Q: What does rSCAN give for CdY2Ag in P4/mmm (+1.2% (001) biaxial strain)?
A: The density of states N(E) averaged over approximately E_F ± 0.2 eV is 0.728 states/eV per atom and the average Fermi velocity is 3.922 10⁵ m/s.

Q: What does GGA-PBEsol give for Ta2MoCo in P4/mmm?
A: The ΔH_f is -0.2 eV atom⁻¹.